DFT results

crystal & case & functional & remark & total net spin on aluminum atoms [electrons] & total net spin on germanium atoms [electrons] & total net spin on nitrogen atoms [electrons] \\
\hline
2H-AlN & substitutional germanium on the aluminum site, 0 charge state, S = 1/2, symmetry close to Cs & r2SCAN on HSE06 geometries & this charge is never the stable one & 0.16 & 0.27 & 0.57 \\